First-principles data

monoclinic (P21/c) HfO2 with Gd on 3.12% of the cation sites, Sc on 3.12% of the cation sites and compensating vacancies on 1.56% of the O sites, stress-free, one quasi-random Hf30GdScO63 cell by DFT (PBEsol) (remark: not checked against measurements) => shortest cell edge in the pseudocubic setting 5.114 Å, intermediate pseudocubic lattice parameter 5.187 Å, long-axis lattice parameter of the pseudocubic cell 5.273 Å
the gas-phase dissociation GeClI2⁺ → GeClI + I⁺ by ωB97M-V//ωB97X-D3(BJ) (remark: not checked against measurements) => energy change on dissociation at 0 K 3.26 eV
the reaction MoO2F2* + BH2* → MoO2F* + BH2F* on Mo(110) by optB88-vdW//rev-vdW-DF2 (remark: the same calculation in rev-vdW-DF2 missed its lab check; the saddle is only one stage's, and another may be higher; DFT didn't follow the whole path) => activation energy relative to the separately adsorbed reactants 0.75 eV
single Cr atom on freestanding pristine monolayer 1T-PtS2 by rev-vdW-DF2 on r2SCAN+rVV10 geometries (remark: not checked against measurements; assumes that the spin changes freely) => cross-layer diffusion barrier from the global-minimum site 2.19 eV
gas-phase oxidative-addition pathway from W(CO)5 + CH3OH to WH(CH3O)(CO)5 by r2SCAN-D4//ωB97X-D3(BJ) (remark: the same calculation in ωB97M-V missed its lab check on activation energies) => 298 K activation enthalpy for the singlet channel measured from the separated-reactant asymptote 62.2 kJ mol⁻¹
bare Pt(111), ordered monolayer of the thiol C12H10S (R-SH → RS* + ½ H2, R = biphenyl-4-yl), 4.28 molecules per nm², 2 per cell by BEEF-vdW on rev-vdW-DF2 geometries (remark: not checked against measurements) => reaction energy per molecule relative to the uncoated surface and gas-phase molecules (negative = favorable) -1.23 eV, work function of the bare surface 5.92 eV
gaseous YI, name: yttrium monoiodide by ωB97X-D3(BJ) => zero point energy (ZPE) 0.015 eV, vibrational constant ω_e 246 cm^-1
m-HfO2, interstitial Ta atom (Ta_i), overall spin moment 1 μB when the defect charge is +2, 0 μB when it is +1 by DFT (r2SCAN) (remark: such energies were too low in their lab check) => vertical photoluminescence energy for electron capture at charge +2 0.57 eV, vertical photoionization energy for electron emission from charge state +1 2.01 eV
clean Cu(111), diethyl disulfide adsorbed, 0.88 nm² of surface per supercell by r2SCAN+rVV10 (remark: crowded by its periodic images) => difference in cell dipole moment, after minus before adsorption (positive if its positive end points outward) 0.84 e Å, work function change upon adsorption -1.72 eV, adsorption-energy ZPE correction 0.00 eV, harmonic-limit adsorption entropy at 250 °C, 1 bar -172 J/(mol K)
a-InGaO (In:Ga = 1:2), O atom (bonded to 2 In and 2 Ga; 3.51 Å from the defect) at interstitial H (charge -1; as a hydroxyl; nearest metals In at 2.4 Å, In at 2.7 Å, In at 2.7 Å, In at 2.8 Å and In at 3.0 Å) by LAK on r2SCAN geometries (remark: such values missed their lab check; a learned potential made the glass; it may ionize in a larger cell; metals trap two of the electrons, and in HSE06 such forms are almost never as stable as charge +1; includes a lasting rearrangement of the glass) => ¹⁷O QCC (C_Q) 1.59 MHz
gaseous NH2OH, name: hydroxylamine by CCSD(T)//ωB97X-D3(BJ) (remark: not checked against measurements; the ion is at best metastable) => electron affinity (adiabatic, anion in loosely held pieces) -0.07 eV, negative-ion vertical detachment energy (ion made up of loosely held fragments) 2.74 eV
amorphous In-Ga-Zn oxide (In:Ga:Zn = 4:2:3), Ga atom (bonded to 4 O; 2.82 Å from the defect) at an O vacancy holding two H (charge +2; as one H on metal and a hydroxyl; the missing O was bonded to 2 In and 2 Ga; nearest metals Ga at 1.8 Å, Ga at 2.2 Å, In at 2.4 Å, In at 2.5 Å and Zn at 3.5 Å) by HSE06 on r2SCAN geometries (remark: such values missed their lab check; a learned potential made the glass; the sign means little, as η is near 1) => C_Q (e²qQ/h) of ⁷¹Ga 8.5 MHz
isolated slab of 4 cation layers cleaved from bulk rutile GeO2 (P42/mnm) along the (110) plane, clean film held at +2% biaxial lattice strain by r2SCAN on r2SCAN+rVV10 geometries (remark: not checked against measurements) => specific surface energy (mean of both faces, relative to the equally strained crystal) 1.17 J/m², energy relative to the bulk rutile (P42/mnm) phase without strain 377.8 meV per cation, energy of the equally strained crystal that it was cut from relative to the bulk rutile (P42/mnm) phase without strain 37.5 meV per cation, unsigned vacuum potential jump ΔV_vac between opposite faces 0.00 eV
substrate-free ultrathin film of anatase-type TiO2 (parent space group I41/amd, (101) orientation, 4 cation layers), 2×1 cell, with 2 × (O replaced by 2 F) on each face per 39 Å² cell by r2SCAN+rVV10 (remark: not checked against measurements) => diagonal component of the surface stress tensor along the 7.55 Å cell edge (tension positive) 0.69 N/m, diagonal component of the surface stress tensor perpendicular to the 7.55 Å lattice vector (tension taken as positive) 1.02 N/m, magnitude of the surface shear stress along the 7.55 Å cell edge 0.00 N/m
free-standing monolayer 1H-MoS2 with one S vacancy in the upper face, in a periodic sheet of 80 atoms by HSE06-D3(BJ) on r2SCAN+rVV10 geometries => calculated gap between the filled and empty levels at Γ 1.72 eV
C15 NaPt2 [Fd-3m], r2SCAN structure by hybrid DFT (HSE06) => average Fermi velocity 9.57 ×10⁵ m/s
*CH3CH(CH)NC(CH3)NCH(CH)CH3 → *CH3CH(C)NC(CH3)NCH(CH)CH3 + *H over Co(0001) by rev-vdW-DF2 => carbon-hydrogen distance in the activated complex (bond being broken) 1.59 Å, ν_imag of the transition state (magnitude, slab frozen) 715 cm^-1, Q_ads^TS (Bader, net) -1.34 e, ZPE correction to the forward barrier -0.11 eV
*C2H2 → *CHC + *H on the Al/Rh-terminated RhAl(110) facet by rev-vdW-DF2 => carbon-hydrogen distance in the activated complex (bond being broken) 1.58 Å, ν_imag of the transition state (magnitude, slab frozen) 865 cm^-1, Q_ads^TS (Bader, net) -0.70 e, ZPE correction to the forward barrier -0.19 eV
amorphous InGaZnO4 (cooled at 3 K/ps), O atom (bonded to 1 Ga and 2 Zn; 3.97 Å from the defect) at an O vacancy holding two H (charge +2; as one H on metal and a hydroxyl; the missing O was bonded to 2 In and 1 Ga; nearest metals Ga at 1.9 Å, In at 2.0 Å, In at 2.3 Å, Ga at 3.3 Å and Zn at 3.6 Å) by DFT (r2SCAN) (remark: such values missed their lab check; a learned potential made the glass) => ¹⁷O QCC (C_Q) 4.72 MHz, quadrupole asymmetry parameter η 0.59
amorphous In-Ga-Zn-O (In:Ga:Zn = 10:1:1), Zn atom (with a share of the trapped electrons; neighbours O at 1.91 and 1.93 Å; nearest metal In at 2.57 Å; 4.62 Å from the defect) at interstitial H (charge -1; as a hydroxyl; nearest metals In at 2.6 Å, Ga at 2.6 Å, Ga at 2.8 Å, In at 2.8 Å and In at 3.1 Å) by DFT (r2SCAN) (remark: such values missed their lab check; a learned potential made the glass; it may ionize in a larger cell; metals trap two of the electrons, and in HSE06 such forms are almost never as stable as charge +1; includes a lasting rearrangement of the glass) => C_Q(⁶⁷Zn) 43.9 MHz, quadrupole asymmetry parameter η 0.37
Ar + Sr system (two neutral atoms in free space), lowest-energy state found, with respect to the isolated atoms by scalar-relativistic CCSD(T) (remark: not checked against measurements) => E_int at R = 2.8 Å 0.471 eV, E_int at R = 3 Å 0.312 eV, E_int at R = 3.25 Å 0.196 eV, E_int at R = 3.5 Å 0.123 eV, E_int at R = 3.75 Å 0.072 eV, E_int at R = 4 Å 0.038 eV
wet chemical oxidation of the In-As bond in InAs (cluster model In(OH)2(H2O)-AsH2) by HO2⁻ in water, extra explicit H2O: 3, etchant: 1 mol/L, path: alternative to lowest found, mechanism: multistep oxidation by LC-ωPBE-D3(BJ)/SMD//B3LYP-D4 (remark: this method missed its lab check; the metal has fewer neighbors than in many solids, so may react far more easily than its film; the metal may hold too few waters; ωB97M-V's barriers on metals are below measured ones) => free energy of activation ΔG_act (25 °C, max. rise from reactants or any prior minimum) 133.8 kJ mol⁻¹
V_O defect in the interface region of Al2O3 on Si(001), in amorphous Al2O3, 6.7 Å from interface 1 (Al2O3 on the top Si(001) surface), site bonded to 3 Al by hybrid DFT (HSE06) (remark: one site in one model) => integrated spin density in charge state 0 0.00 μ_B, d(Al–Al), shortest across the vacancy in the 0 charge state 2.46 Å
Cu/Re/Cu sandwich with fcc (111) leads and a 4-plane hcp Re(0001) spacer, layers named in order from the bottom, domain matching 16:13:16 in surface cells, strain within 1.1%, close-packed rows offset in azimuth by 14° then 14° relative to the preceding layer, two leads crystallographically aligned by DFT (r2SCAN) (remark: an idealized interface) => electrons lost per unit area by the lower Cu (Bader analysis, negative if gained) -0.5 e/nm², σ_Bader(Re) 0.9 e/nm², areal Bader charge density of the top Cu -0.5 e/nm²